DFT results

[G0W0 from r2SCAN, before the exciton] Y2TiWO8 (space group I-4): theoretical band gap by G0W0, before the exciton = 5.03 eV
[G0W0 from r2SCAN, before the exciton] orthorhombic Al2 Ge1 Mg1 N4 (space group No. 31): theoretical band gap by G0W0, before the exciton = 5.51 eV
[G0W0 from r2SCAN, before the exciton] monoclinic Ba2 O7 Si2 Zn1 (space group No. 15): theoretical band gap by G0W0, before the exciton = 7.01 eV
[G0W0 from r2SCAN, before the exciton] rhombohedral Dy1 S2 Tl1 (space group No. 166) (remark: 4f levels left out): theoretical band gap by G0W0, before the exciton = 2.56 eV
[G0W0 from r2SCAN, before the exciton] orthorhombic YF3 (space group Pnma): theoretical band gap by G0W0, before the exciton = 12.26 eV
[G0W0 from r2SCAN, before the exciton] wolframite-type MgWO4 (space group No. 13): theoretical band gap by G0W0, before the exciton = 5.38 eV
[G0W0 from r2SCAN, before the exciton] monoclinic As2 B1 Rb3 (space group No. 15): theoretical band gap by G0W0, before the exciton = 2.66 eV
[G0W0 from r2SCAN, before the exciton] K2ZnTe2 (space group P-4m2): theoretical band gap by G0W0, before the exciton = 2.08 eV